DFT results

Calculations on a (110)-oriented Sr3Ca4Zn surface (P4/mmm) (11.0 Å film) with PET-MAD-S 1.6 (machine-learned potential) yield a surface energy of 0.5 J/m².
With r2SCAN, we obtain for a (0001)-oriented Sc2Te3 surface (R-3c) (9.9 Å film) a surface energy of 0.0 J/m².
Calculations on a (010)-oriented SiC surface (Amm2) (9.4 Å film) with PBEsol yield a surface energy of 2.4 J/m². In experiments on SiC (phase not stated), the mean surface energy is 2.8 J/m² (ceramic).
With r2SCAN+SOC, we obtain for a (010)-oriented Ba2GaSnAs surface (P21/m) (4.6 Å film) (remark: doubtful: it includes the strain energy of another functional's geometry) a surface energy of 0.6 J/m².
With PBEsol, we obtain for a (010)-oriented In4Bi surface (C2/m) (7.0 Å film) a surface energy of 0.4 J/m².
With PBEsol, we obtain for a (11-20)-oriented Ga2Al2NP3 surface (R3m) (9.2 Å film) a surface energy of 0.5 J/m².
Calculations on a (111)-oriented Y2FeGa6 surface (Fm-3m) (14.8 Å film) with PBEsol yield a surface energy of 1.2 J/m².
Calculations on the (110) surface of Cs2Ni3Te4 (Fmmm) (5.7 Å film) with PBEsol yield a surface energy of 0.5 J/m².
With LDA, we obtain for a (11-20)-oriented CsNiBr3 surface (P63/mmc) (7.4 Å film) (remark: doubtful: it includes the strain energy of another functional's geometry) a surface energy of 0.2 J/m².
Calculations on a (11-20)-oriented CsRhSe2 surface (P-3m1) (5.8 Å film) with rev-vdW-DF2 (remark: doubtful: it includes the strain energy of another functional's geometry) yield a surface energy of 0.6 J/m².
Calculations on a (11-20)-oriented LaCrAs2 surface (R-3m) (6.0 Å film) with r2SCAN+rVV10 yield a surface energy of 1.3 J/m².
With r2SCAN+SOC, we obtain for the (010) surface of CuTiGe (Pnma) (9.5 Å film) (remark: doubtful: it includes the strain energy of another functional's geometry) a surface energy of 1.9 J/m².
With optB88-vdW, we obtain for a (001)-oriented Pd2Au2AgCu2 surface (C2/m) (17.7 Å film) (remark: doubtful: it includes the strain energy of another functional's geometry) a surface energy of 1.5 J/m².
With PBEsol, we obtain for a (110)-oriented ordered FrBr0.4I0.6 surface (C2/m) (10.1 Å film) a surface energy of 0.2 J/m².
With HSE06, we obtain for a (100)-oriented Sr2MgRhO6 surface (I4/m) (11.0 Å film) (remark: not the ground state; doubtful: it includes the strain energy of another functional's geometry) a surface energy of 1.0 J/m².
Calculations on the (010) surface of Ti13Ni2 (P-1) (12.8 Å film) with EAM (force field) yield a surface energy of 1.7 J/m².
Calculations on a (010)-oriented ScNbO4 surface (C2/c) (10.5 Å film) with PBEsol (remark: doubtful: the cells may differ in a second way, such as a distortion that only some of them made, so their differences needn't come from the stated change) yield a surface energy of 1.0 J/m².
Calculations on a (110)-oriented Ta3Mn surface (P4/mmm) (8.8 Å film) with MACE-MPA-0 (machine-learned potential) yield a surface energy of 2.4 J/m².
With PBEsol, we obtain for a (110)-oriented ordered Cd0.5Hg0.5Te surface (I-42d) (6.9 Å film) a surface energy of 0.2 J/m².
Calculations on the (10-10) surface of CaCuSn (P-62m) (12.7 Å film) with PBEsol yield a surface energy of 1.0 J/m².
With HSE06, we obtain for a (110)-oriented CoNi2Cu2Al5 surface (P4mm) (8.2 Å film) (remark: doubtful: it includes the strain energy of another functional's geometry) a surface energy of 1.4 J/m².
With r2SCAN, we obtain for a (11-20)-oriented MgHfAs2 surface (R-3m) (9.5 Å film) a surface energy of 1.2 J/m².
With PET-OMat-S (machine-learned potential), we obtain for the (001) surface of Ca3Ni4In4 (I-43m) (11.5 Å film) a surface energy of 1.0 J/m².
With PET-OMat-S (machine-learned potential), we obtain for a (110)-oriented Co2AlSi surface (P4/mmm) (15.2 Å film) a surface energy of 1.7 J/m².